Calculated properties

Q: What does r2SCAN+U give for Ba2ScNpO6 (space group Fm-3m, #225)?
A: The field gradient Vzz (Ba) is 0.59 ×10²¹ V/m², the field gradient's asymmetry (Ba) is 0.00, the quadrupole coupling size (Ba) is 3.36 MHz, the highest NQR line (Ba) is 1.68 MHz, the field gradient Vzz (Sc) is 0.153 ×10²¹ V/m² and the field gradient's asymmetry (Sc) is 0.00.

Task: estimate the r2SCAN+rVV10 result for Tl2MnZr2S6 (space group C2/m, #12).
Answer: mean Bader basin volume (Tl) 29.6 Å³, mean Bader basin volume (Mn) 11.5 Å³, mean Bader basin volume (Zr) 12.4 Å³ and mean Bader basin volume (S) 27.9 Å³

Q: What does r2SCAN give for CaZn2Ga3 (space group Immm)?
A: The electrons per atom (filled shells, Zn 3d) is 9.9, the band centre from the Fermi level (filled shells, Zn 3d) is -7.76 eV, the electrons per atom (filled shells, Ga 4s) is 1.4, the band centre from the Fermi level (filled shells, Ga 4s) is -6.16 eV, the electrons per atom (filled shells, Ga 4p) is 2.6 and the band centre from the Fermi level (filled shells, Ga 4p) is -3.23 eV.

Q: What does r2SCAN+rVV10 give for Tl3La2NpTe6 (space group C2/m)?
A: The hole mass (at 2° from the normal to the ab plane) is 0.28 m_e, the hole mass (along b) is 0.38 m_e and the hole mass (at 2° from a) is 0.39 m_e.

Q: What does r2SCAN give for Ti3NbAl2C2 (space group P3m1, #156)?
A: The nearest neighbours (Ti–C) is 2.10 Å, the nearest neighbours (Nb–C) is 2.19 Å and the nearest neighbours (Ti–Al) is 2.87 Å.

Q: What does r2SCAN give for Zr2NbBi (space group P4/mmm, #123)?
A: The colour CIELAB (L*) is 78, the colour CIELAB (a*) is 2, the colour CIELAB (b*) is 1 and the colour CIELAB (C*) is 2.

Task: estimate the r2SCAN result for YMn2PN (space group Cmcm, #63).
Answer: elastic constant (C44) 84.1 GPa, elastic constant (C55) 99.6 GPa and elastic constant (C66) 77.0 GPa

Task: estimate the r2SCAN result for NbW4Mo3 (space group Pmmm, #47).
Answer: states at the Fermi level per eV per atom of its element (Nb 4d) 0.35, states at the Fermi level per eV per atom of its element (W 5d) 0.32 and states at the Fermi level per eV per atom of its element (Mo 4d) 0.38

Task: estimate the r2SCAN result for ZrFe2Pd8 (space group C2/m, #12).
Answer: site moments (Zr) -0.12 μB and site moments (Fe) 3.46 μB

Task: estimate the r2SCAN result for CaMnPtGe2 (space group I-4m2, #119).
Answer: nearest neighbours (Ge–Ge) 2.49 Å, nearest neighbours (Mn–Ge) 2.53 Å, nearest neighbours (Pt–Ge) 2.53 Å and nearest neighbours (Ca–Ge) 3.17 Å

Q: What does r2SCAN give for Au3Al2 (space group Pnma, #62)?
A: The electrons per atom (filled shells, Au 5d) is 9.6, the band centre from the Fermi level (filled shells, Au 5d) is -5.42 eV, the electrons per atom (filled shells, Al 3p) is 2.3 and the band centre from the Fermi level (filled shells, Al 3p) is -4.22 eV.

Q: What does r2SCAN+U give for CsRb2PuI8 (space group P2/m, #10)?
A: The mean Bader charge (Cs) is 0.87 e, the mean Bader charge (Rb) is 0.84 e, the mean Bader charge (Pu) is 1.86 e and the mean Bader charge (I) is -0.55 e.